an O vacancy near the interface of Si4O5N2 on Si(001), 4.7 Å into the amorphous Si4O5N2 from interface 1, total charge +1, reaction: among the atoms of Si-H-Si, a step that breaks Si-H and forms N-H by r2SCAN + transition-state theory with a kT/h prefactor (remark: one path at one site in one model; a more direct path may be much lower; not checked against measurements) -> common logarithm of the forward rate coefficient in s⁻¹, with zero-point correction, at 125 °C -22.3, common logarithm of the forward rate coefficient in s⁻¹, with zero-point correction, at 400 °C -7.7
an isolated pair of neutral O and Bi atoms, lowest electronic state found, spin-unrestricted by scalar-relativistic r2SCAN -> difference between the numbers of majority- and minority-spin electrons at 1.8 Å 1
an adatom of Sn on free-standing monolayer SnO by HSE (remark: not checked against measurements) -> binding energy of the free neutral atom to the sheet (positive if bound) 1.38 eV
Ir(C₂H₄)F₅* on Al/Ir-terminated IrAl(110) by rev-vdW-DF2 (remark: this method missed its lab check; some starts fell apart, so it may be short-lived) -> formation energy relative to Ir(s), CH₄(g), HF(g) and H₂(g) 2.53 eV
gaseous Ga(C12H22N3)H2 (C12H22N3 has SMILES CN(C)Cc1ccc(CNC(C)(C)C)[n-]1), from the crystal with space group C2/c, 4 formula units per primitive cell, hypothetical packing copied from the Al analogue by rev-vdW-DF2 -> electric dipole moment 1.95 D, ⟨Ga–N⟩ 2.248 Å
protolytic elimination of HCl from RhCl₃ + N₂H₄ to form Rh(NH₂NH)Cl₂ in the gas phase by ωB97X-D3(BJ) -> Rh-N distance (new bond, first product) 1.94 Å, first-product Mayer bond order for the newly created Rh–N bond 1.55, Hirshfeld charge of Rh in the first product 0.39 e, d(H–Cl) of the new bond in the second product 1.28 Å, second-product Mayer bond order for the newly created H–Cl bond 0.99
Pd cluster with 2 atoms on Co(0001), lowest total energy among the structures sampled, no cluster-surface reaction by r2SCAN+rVV10 (remark: this method missed its lab check) -> Eb = [n E_adatom/slab − E_cluster/slab − (n − 1) E_slab]/n 0.16 eV, single-atom removal energy, referenced to an isolated adatom on the surface 0.32 eV, energy released per atom on forming the adsorbed cluster from free gas-phase atoms (positive if exothermic) 4.05 eV
amorphous 5:1:6 indium-gallium-zinc oxide, O atom (bonded to 2 In and 1 Zn; 2.56 Å from the defect) at interstitial H (charge -1; as H on metal; nearest metals In at 2.1 Å, In at 2.2 Å, In at 2.2 Å, In at 2.9 Å and Zn at 2.9 Å) by r²SCAN (remark: such values missed their lab check; a learned potential made the glass; usually not the lowest form at this charge) -> C_Q(¹⁷O) 5.26 MHz, quadrupolar asymmetry 0.45
gaseous Ga(SiH3)Cl2 by PBE0-D3(BJ) -> R(Ga-Si), central atom-ligand 2.382 Å, R(Ga-Cl), central atom-ligand 2.135 Å, q_IAO of the central Ga 0.61 e, Bader partial charge on the Ga centre 1.05 e
Cl2 adsorbed on amorphous Si3N4 with 4.3 NH2 and 4.3 NH per nm², coverage 0.86 per nm², intact by HSE06-D3//r2SCAN+rVV10 (remark: not checked against measurements; one small patch, and a learned potential made the glass; the surface is metastable, as it has a lower form) -> Ead (negative values indicate attraction to the surface) -0.92 eV
InGaZnO₄ (amorphous), In atom (bonded to 6 O; 3.95 Å from the defect) at an O vacancy holding one H (charge -1; as H on metal; the missing O was bonded to 1 In, 2 Ga and 1 Zn; nearest metals Ga at 2.0 Å, Zn at 2.0 Å, Ga at 2.2 Å, In at 2.4 Å and Zn at 3.3 Å) by LAK on r2SCAN geometries (remark: such values missed their lab check, which had only other elements; a learned potential made the glass; it may ionize in a larger cell; metals trap two of the electrons, and in HSE06 such forms are almost never as stable as charge +1) -> ¹¹⁵In NQCC (C_Q) -170 MHz
titanium diboride (space group P6/mmm, no. 191), Co atom occupying a B lattice site, chemical potentials bounded by the elemental phases or spontaneous vacancy formation, competing compounds not considered by r²SCAN (remark: not checked against measurements; may not be converged with the cell's size) -> defect formation energy of dissolved Co, Ti-rich chemical potentials, bulk Co reference 2.21 eV, defect formation energy of dissolved Co, B-rich chemical potentials, bulk Co reference 3.89 eV
the aqueous cleavage of the Si-C bond of SiF3-CH3 (a cluster model of a low-k organosilicate) by water (helped by ethylenediamine), 3 further explicit waters, etchant at 1 mol/L, associative path by B3LYP-D4/C-PCM (remark: this method missed its lab check) -> Gibbs free energy increase at 25 °C between the two points that define the ωB97M-V barrier 154.8 kJ mol⁻¹
gallium monoarsenide (space group F4̄3m, no. 216), sheared along [001] on (110), cell otherwise free to relax by r²SCAN (remark: not checked against measurements) -> engineering shear strain γ at the ideal shear strength 31.5 %
single-silanol-terminated (101) surface of α-cristobalite SiO₂ with a hydroxyl density of 4.9 nm⁻², etch step (*O)SiF3 + CF4(g) → *OCF3 + SiF4(g) (CF4 breaking the last Si-O back bond; once the site has reacted with 2 HF), simulation box with 1.63 nm² in-plane area by r2SCAN+rVV10 (remark: charges from the smooth valence density) -> Bader charge QB (reacting Si, TS) 3.32 e, Bader charge QB (reacting O, TS) -1.57 e, Bader charge QB (reacting C, TS) 2.64 e, Bader charge QB (reacting F, TS) -0.83 e
fluorinated wurtzite ZnO(101̄0) with 11.9 F/nm², ligand transfer F* + In(CH3)3 → CH3* + InF(CH3)2, which hands CH3 to a top Zn atom (originally bonded to 4 F and 1 O), periodic surface cell, 1.34 nm² in area by r2SCAN+rVV10 (remark: this method missed its lab check on barriers; a higher saddle may lie on the way; the barrier may be largely the molecule's release from another site; the surface is metastable, as it has a lower form) -> activation energy from the adsorbed state 0.34 eV, apparent activation barrier relative to the separated reactants -0.70 eV, backward barrier from the adsorbed product state 0.72 eV, overall barrier height with desorption, max(Ej − Ei) for state j after state i 1.67 eV
slab model of the orthorhombic Pca21 ZrO₂ (111) surface (free-standing, 5 cation layers), polar c axis, F⁻ adsorption on the positive face and F-for-O substitution on the negative face, 1 of each per 46 Å² surface cell by r2SCAN+rVV10 (remark: not checked against measurements) -> surface stress σs parallel to the 7.17 Å side of the cell (+ tensile, − compressive) 4.32 N/m, surface stress component perpendicular to the 7.17 Å axis (positive in tension) 2.98 N/m, shear surface stress abs(f12) (axis 1 along the 7.17 Å lattice vector) 0.17 N/m
SiF₃N(CH₃)₂* → N(CH₃)₂* + SiF₃* step on the Si-terminated IrSi(011) surface, indexed with b < a < c by optB88-vdW//rev-vdW-DF2 (remark: the same calculation in rev-vdW-DF2 missed its lab check) -> barrier height from the adsorbed reactant to the transition state 0.26 eV, apparent activation energy relative to the gas-phase reactant -0.75 eV
additional copper atom in the amorphous Al₃O₃N matrix, +1 charge state, average over supercells by RPA on r2SCAN's orbitals (remark: not checked against measurements; a learned potential made the glass; from 1 of 2 cells) -> change from r2SCAN in the barrier to migrate 10 Å from the lowest site 0.01 eV
clean Ir(111) surface, surface Ir atom (bonded to H and 9 Ir; level with the adsorbate-free surface's top heavy atom; one of 4 alike) beside reacted H2 (split into 2 × H (on Ir)), at a coverage of 0.98/nm² by r2SCAN on r2SCAN+rVV10 geometries (remark: other products may be lower) -> Q_Bader of Ir (ground state) -0.03 e, q_Bader(Ir) with the core hole (hole charge included) -0.18 e
Ge(100) (2×1) reconstructed surface with every dimer atom capped by one H, reaction Ge-H* + SiH2Cl2 → Ge-SiH2Cl* + HCl, 1.28 nm² of surface per supercell by r2SCAN+rVV10 (remark: not checked against measurements) -> reaction energy from the separated reactants to the adsorbed products 0.28 eV, reaction energy from the separated reactants to the separated products 0.52 eV, desorption energy of the gaseous by-product 0.24 eV
H atom transfer from adsorbed Co(CH₂CHCH₂) to the Si-terminated CoSi₂(111) surface, leaving Co(CH₂CHCH)* by optB88-vdW//rev-vdW-DF2 (remark: this method puts whole depositions too far uphill) -> ΔE_rxn (species adsorbed separately) 0.49 eV
gas-phase ligand exchange MoCp(CO)2(NO) + AlH3 → MoH(CO)2(NO) + AlH2Cp by transition-state theory with Eckart tunneling on ωB97M-V//ωB97X-D3(BJ) (remark: not checked against measurements; in ωB97M-V at 300 °C it's limited by the products' separation, so only an upper bound; one step's saddle wasn't found in DFT) -> base-10 logarithm of the high-pressure-limit probability of reaction per collision at 100 °C -29.2, base-10 logarithm of the high-pressure-limit probability of reaction per collision at 200 °C -22.4, base-10 logarithm of the high-pressure-limit probability of reaction per collision at 300 °C -18.0, base-10 logarithm of the high-pressure-limit probability of reaction per collision at 400 °C -14.9
Si(100)-(2×1) surface with one OH and one H per dimer (all OH on one side of the dimer row) after substitution of Cl for OH at 2.5 sites/nm², recoil ejection of Cl from the surface, 1.18 nm² slab at 0 K, Cl launched at 5.048 eV along the outward normal from 0.16 Å below the top atom, 1 bond to substrate Si, single run by r2SCAN molecular dynamics -> potential energy change at 10.3 fs 0.92 eV, potential energy change at 22.3 fs 2.07 eV, potential energy change at 35.8 fs 2.98 eV, potential energy change at 55.3 fs 3.78 eV, potential energy change at 77.8 fs 4.08 eV
4H-carborundum, interstitial Rh, total magnetic moment 1 μB for q = 0 and 0 μB for q = -1 by r²SCAN (remark: other motions may carry the capture; the carrier changes its orbital on the way; such barriers missed their lab check, and real ones can be far lower) -> ΔEb for e⁻ capture (Marcus), initial charge state 0 0.17 eV
monoclinic hafnium(IV) oxide, interstitial Ru, total magnetic moment 0 μB for q = 0 and 1 μB for q = -1, metastable configuration at q = 0 by HISS (remark: a lower electronic state was found; one charge is never the lowest (negative U); the host also self-traps holes; such values missed their lab check) -> luminescence band width at 0 K for capture of a hole by the defect with charge -1 0.50 eV
gas-phase reaction Nb(OMe)5 → NbH(OMe)4 + HCHO by transition-state theory on ωB97M-V//PBE0-D3(BJ) (remark: not checked against measurements; the saddle lies below the separated products) -> log10 of the first-order rate coefficient at the high-pressure limit, in s⁻¹, at 200 °C -8.0, log10 of the first-order rate coefficient at the high-pressure limit, in s⁻¹, at 300 °C -4.2, log10 of the first-order rate coefficient at the high-pressure limit, in s⁻¹, at 400 °C -1.6
isolated neutral Cr–Zn atom pair, lowest state identified, spin-unrestricted SCF by scalar-relativistic ωB97M-V (remark: unlike r2SCAN's) -> difference between the numbers of majority- and minority-spin electrons at 1.3 Å 2
RuCpEt(CO)2 adsorbed on hydroxylated α-Al2O3(0001), with 15.3 bridging OH per nm², non-dissociative adsorption, θ = 0.73 nm⁻² by r2SCAN+rVV10 (remark: not checked against measurements) -> Ead (negative values indicate attraction to the surface) -0.85 eV
superlattice of alternating rutile TiO₂ and HfO₂ layers in the (101) orientation, layers alternately 2 and 1 cation planes thick, stress-free, space group P21/c, axes in the ideal rutile setting, mechanically clamped single-domain response at 0 K by DFT-LDA (remark: the same calculation in r2SCAN+rVV10 missed its lab check; the rutile cell can't hold a distortion that may lower it; undoped rutile TiO2 comes out much too soft) -> relative permittivity perpendicular to the layers, evaluated between ±1 MV/cm 81.1, electric-field-induced polarisation along the stacking direction at 1 MV/cm 7.09 μC cm⁻², energy stored per unit volume at 1 MV/cm along the layer normal 3.53 J/cm³
reaction CH3C(CH2)CH3* → CH3C(CH2)CH2* + H* on Al-terminated RuAl(100) precovered with 1.9 tmm per nm², 1.07 nm² cell, tmm: trimethylenemethane by RPBE//rev-vdW-DF2 (remark: the reactant is unbound in this method, so this means little) -> barrier height from the adsorbed reactant to the transition state 1.04 eV
gaseous InCl3(NHMe2), name: trichloro(dimethylamine)indium by ωB97M-V without VV10//ωB97X-D3(BJ) (remark: not checked against measurements) -> electronic contribution to the mean static polarizability 16.5 Å^3